DFT results

PBEsol predicts that Ba2InTaO6 (P4/mmm) (-1.5% biaxial strain in the (110) plane) has a strain normal to the (110) plane of 1.047 %. PBEsol predicts that BST 50/50 (BaSrTi₂O₆) (P4mm, #99) (biaxial ε∥ = +2%, (110) plane) has a strain normal to the (110) plane of -1.065 %.